r2SCAN gives Cu4Fe5 (I4/mmm, No. 139) a density of 8.36 g/cm³, an energy above competing phases of 130 meV/atom, a cohesive energy of 4.19 eV/atom and a states at Fermi level of 0.76 per eV per atom.